Simulation summary

Task: estimate the r²SCAN result for SrGeF6 (Fm-3m, No. 225) ((111) in-plane biaxial strain of -1.2%).
Answer: V/N 18.5 Å^3/atom